crystal; symmetry; method; mean separation ⟨d⟩ between strontium and its 15 closest neighbors [angstrom]
Sr₂Pd₂In; No. 15; DFT-r2SCAN; 3.554